scalar-relativistic ωB97M-V run on an isolated pair of neutral Ge and Rh atoms, lowest electronic state found, relative to the separate atoms (remark: not checked against measurements) finished: interatomic potential at 0.7 Å = 653.4 eV, interatomic potential at 0.8 Å = 397.7 eV, interatomic potential at 0.9 Å = 249.1 eV, interatomic potential at 1 Å = 157.2 eV, interatomic potential at 1.1 Å = 98.29 eV, interatomic potential at 1.2 Å = 59.71 eV